Calculations on NaBaYCl6 (space group P-31c, trigonal) with r²SCAN+rVV10 (remark: has imaginary modes; without LO-TO splitting) yield a maximum zone-center phonon frequency (no LO-TO splitting) of 302 cm^-1.
Calculations on CaY4S7 (space group Cm, monoclinic) with DFT (r2SCAN) yield a refractive index with the optical electric field at polar angle 28° from the z-axis and azimuthal angle 0° from the x-axis of 2.389, a refractive index with the optical electric field at polar angle 62° from the z-axis and azimuthal angle 180° from the x-axis of 2.460 and a nb of 2.508.
With DFT (r2SCAN), we obtain for L21 Cu2TiIn a ρ(300 K) of 18.0 micro-ohm cm.
With DFT (r2SCAN), we obtain for C14 MoBe2 an average phonon frequency of the Mo atoms of 214 cm^-1 and an average phonon frequency of the Be atoms of 516 cm^-1.
Calculations on Cu2Sc2Ge4O13 (space group P2_1/m, monoclinic) with r²SCAN and HSE06 yield a frequency of the strongest IR mode of 477 cm^-1, an intensity of the strongest IR band of 2521 km/mol, a total IR intensity of 14666 km/mol and a max. polar LO freq. of 1020 cm^-1.
Calculations on BaLuCuFeO5 (space group P4mm) with r²SCAN+U and HSE06 yield a maximum e33 over all directions of 2.32 C m⁻², a maximum longitudinal piezoelectric strain coefficient of 28.3 pC/N, a highest shear-mode piezoelectric charge coefficient of 23.5 pC/N, a magnitude of the hydrostatic piezoelectric coefficient dh of 20.1 pC/N, a longitudinal piezoelectric g constant maximised over direction of 125 mV m/N and a highest thickness coupling coefficient k_t² of 24.4 %.
With r²SCAN + SOC, we obtain for holes in MgGaAlTe2Se2 (space group P1) a thermopower S with 1e+18 carriers/cm³ at 300 K of 613 μV K⁻¹, a thermopower S with 1e+19 carriers/cm³ at 300 K of 416 μV K⁻¹, a thermopower S with 1e+20 carriers/cm³ at 300 K of 225 μV K⁻¹ and a thermopower S with 1e+21 carriers/cm³ at 300 K of 79 μV K⁻¹.
With DFT (r2SCAN), we obtain for NaPdPS4 (space group I4/mcm, tetragonal) a phonon free energy Fph(50 K) of 44 meV/atom, a phonon free energy Fph(100 K) of 40 meV/atom, a phonon free energy Fph(200 K) of 23 meV/atom, a phonon free energy Fph(298 K) of -3 meV/atom, a phonon free energy Fph(600 K) of -124 meV/atom and a phonon free energy Fph(1000 K) of -342 meV/atom.